DFT results

At the BEEF-vdW level, Cu₂CdSnSe₃Te [#8] shows a mean atomic volume of 27.6 Å^3/atom.
According to PBEsol, ZrPdSi [#187] has a mean atomic volume of 16.3 Å^3/atom.